[r2SCAN+U] cubic perovskite TlNiF₃ (space group Pm-3m, No. 221): net magnetic moment μ = 0.00 μB per atom; vs lab value: TlNiF3 (6H, P63/mmc): saturation moment per atom = 0.084 μB (77 K)
[r²SCAN] BaPd₃Pb₂ (space group Pmmn, No. 59): volume = 24.0 Å3/atom
[PBE] EuAlF₅ (space group C2/c, No. 15): highest magnetic moment on any atom = 6.71 μ_B, magnetization = 0.76 T, lowest energy among non-FM spin configurations, referenced to FM = 0.0 meV per magnetic atom
[PBE] NaGaTe₂ (space group I-42d, No. 122): net magnetic moment μ = 0.00 μB per atom
[r²SCAN] Ca2Pt2Zn (space group Immm): bulk modulus = 88 GPa
[r2SCAN+rVV10] CsOH·4H₂O (space group P1, No. 1): E_form = -1.18 eV per atom
[HSE06] SrLaLuO₄ (space group Pmc2₁, No. 26): calculated bandgap = 4.62 eV
[r²SCAN] K2AgCuF6 (space group R3): volumetric mass density = 3.81 g/cm^3, formation energy ΔE_cp relative to the most competing phases = 80 meV/atom, cohesive energy = 3.54 eV per atom